formula & system & method & remark & core-level O 1s binding energy (from the Fermi level, calibrated to one measured line) [eV] \\
\hline
clean NiAl(110) surface & O atom (bonded to 2 Al and Ni of the surface; one of 2 alike) of reacted O2 (split into 2 × O (on Al and Ni)), at a coverage of 1.08/nm² & r²SCAN ΔSCF on r²SCAN+rVV10 geometries & its lab check passed, but had no case like this; other products may be lower & 529.71 \\